* amorphous SiO2 surface bearing 4.1 Si-CH3 groups per square nanometer, etch step (*O)3Si(CH3) + H2O(g) → (*O)3Si(OH) + CH4(g) (H2O replacing CH3), reaction site: Si, initial bonds to O: 1.61, 1.64 and 1.66 Å, to C: 1.84 Å, bond broken: 1.84 Å, cell area: 1.45 nm²: r2SCAN+rVV10 (remark: may include the release of crowding strain; one patch of a glass that a learned potential made; one site of one small amorphous model) Si–O distance of the newly created bond at the product geometry 1.62 angstrom